- Ta$_{5}$VCo$_{10}$ (Immm, #71), ε$_{biax}$ = +1.5% in the (001) plane: DFT-r2SCAN (remark: doubtful: it relaxed to a cell whose proportions differ from the given one's by over 8%) total magnetic moment per atom 0.57 μB/atom
- PuNi$_{5}$ (P6/mmm, #191), ε$_{biax}$ = +0.5% in the (0001) plane: mBEEF total magnetic moment per atom 0.97 μB/atom
- Sr$_{2}$VGeO$_{6}$ (Fm$\bar{3}$m, #225), [001]–[110] shear strain: +2.25%: DFT-HSE06 total magnetic moment per atom 0.10 μB/atom
- IrCr2SbO8 (Cmmm), +1.5% uniaxial strain along [001]: MGGAC (remark: doubtful) total magnetic moment per atom 0.33 μB/atom
- MnPd$_{2}$Al$_{4}$ (R$\bar{3}$m, #166), AFM, alternating (10$\bar{1}$1) planes: DFT-HSE06 total magnetic moment per atom 0.00 μB/atom
- Mo$_{3}$Co$_{3}$Ru$_{2}$ (Pmm2, #25): DFT-r2SCAN total magnetic moment per atom 0.73 μB/atom
- CoPtNi$_{4}$ (C2/m, #12): DFT-r2SCAN total magnetic moment per atom 0.88 μB/atom
- NpAsTe (P4/nmm, #129): DFT-PBEsol total magnetic moment per atom 1.20 μB/atom